Benchmark for Ba2PCl (R-3m)

Density: calculated: DFT-LDA 4.32 g/cm³; r2SCAN+rVV10 4.07 g/cm³; GGA-PBE 3.94 g/cm³; r²SCAN 3.98 g/cm³; HSE 3.97 g/cm³; HSEsol 4.13 g/cm³; GGA-PBEsol 4.174 g/cm³ | measured: 4.01 g/cm³ (anti-α-NaFeO2 type)